Calculations on ordered Sn0.5Si0.5O2 [I4_1md, No. 109] (+0.5% strain applied along the [001] axis) with MACE-MPA-0 (machine-learned potential) yield an E_strain of 0.337 meV per atom and an applied uniaxial stress (σ > 0 for tension) of 2.071 GPa.
Calculations on antifluorite dirubidium sulfide [Fm-3m, No. 225] (-3% equibiaxial strain in (001)) with PBE yield an E_strain of 9.661 meV per atom and an average in-plane normal stress (+ tensile, − compressive) of -1.062 GPa.
With SevenNet-0 (machine-learned potential), we obtain for ordered Mg0.25Cd0.75S0.5Se0.5 [Amm2, No. 38] (-2.4% equibiaxial strain in (010)) an E_strain of 6.389 meV per atom and an average in-plane normal stress (+ tensile, − compressive) of -1.554 GPa.
With MACE-MPA-0 (machine-learned potential), we obtain for Bi2FeAlO6 [R3, No. 146] (+3% biaxial strain parallel to (0001), zero out-of-plane strain) (remark: not the ground state) an E_strain of 20.91 meV per atom and an average in-plane normal stress (+ tensile, − compressive) of 8.480 GPa.
With Stillinger-Weber (force field), we obtain for ordered CdS0.25Se0.5Te0.25 [P3m1, No. 156] (+2% equibiaxial strain in (0001)) an E_strain of 7.143 meV per atom and an average in-plane normal stress (+ tensile, − compressive) of 1.971 GPa.
Calculations on ZrW2MoN4 [P2/m, No. 10] (-0.8% strain applied along the [100] axis) with SevenNet-0 (machine-learned potential) yield an E_strain of 0.745 meV per atom and an applied uniaxial stress (σ > 0 for tension) of -2.809 GPa.
Calculations on PtPdSi2 [Pmn2_1, No. 31] (+2% equibiaxial strain in (010)) with r2SCAN (remark: doubtful) yield an E_strain of 11.33 meV per atom.
With SevenNet-l3i5 (machine-learned potential), we obtain for ordered LiTa0.5Nb0.5O3 [C2, No. 5] (+0.5% equibiaxial strain in (100)) an E_strain of 0.231 meV per atom and an average in-plane normal stress (+ tensile, − compressive) of 0.583 GPa.